Calculated properties

1. CoIr2Fe (Pmmn), +2% isotropic strain within the (001) plane: MS-B86bl DOS near EF (about ±0.2 eV) 0.916 states/eV per atom, DOS spin polarization near EF 42.47 %, maximum spin magnetic moment on a single atom 2.518 Bohr magnetons
2. Ta2WB6 (R-3m), +1% uniaxial strain along [11-20]: PBEsol DOS near EF (about ±0.2 eV) 0.388 states/eV per atom, E_strain 1.324 meV/atom, uniaxial stress (tension positive) 4.620 GPa
3. Ir3Co3Cr2 (Fmmm): SOGGA (remark: doubtful) DOS near EF (about ±0.2 eV) 1.000 states/eV per atom, DOS spin polarization near EF 24.98 %, maximum spin magnetic moment on a single atom 1.513 Bohr magnetons
4. MoV2Te6 (C2/m), uniaxial strain ε = +1.5% along [100]: rMS-RPBEl DOS near EF (about ±0.2 eV) 0.362 states/eV per atom
5. MoVSi3C5 (P3m1): r²SCAN+rVV10 DOS near EF (about ±0.2 eV) 0.276 states/eV per atom
6. GeSi6C3 (R3m), under an applied pressure of 4.5 GPa: r²SCAN+rVV10 DOS near EF (about ±0.2 eV) 0.284 states/eV per atom
7. SrRh2S6 (P-31m): HSE06 DOS near EF (about ±0.2 eV) 0.350 states/eV per atom
8. InAl3PBi3 (Pmm2), on the lattice of InGa3PBi3: r2SCAN DOS near EF (about ±0.2 eV) 0.023 states/eV per atom